Task: estimate the LDA result for neutral interstitial nitrogen in tetragonal indium gallium aluminum nitride (InGaAl₂N₄) [P4̄2m, #111] (32-atom cell, from the pure elements).
Answer: formation energy 3.58 eV

Task: estimate the RPBE result for CoNiPd2Ge2Si2 [Pm] (remark: doubtful: it includes the strain energy of another functional's geometry).
Answer: energy of mixing from CoNi3Ge2Si2 and CoPd3Ge2Si2 in the Pm structure 37.06 meV/atom

Q: What does PW91 give for a neutral S-on-Te antisite (9-fold site) in PtPdTe2S2 [Pm] (24-atom cell, from the pure elements) (remark: doubtful: it includes the strain energy of another functional's geometry)?
A: The formation energy is -0.33 eV.

Task: estimate the r2SCAN+rVV10 result for a nanosheet of monoclinic ZrPtSb₂Br₂ [Pm, #6] (1 layer) (remark: doubtful: the cells may differ in a second way, such as a distortion that only some of them made, so their differences needn't come from the stated change).
Answer: work function 4.94 eV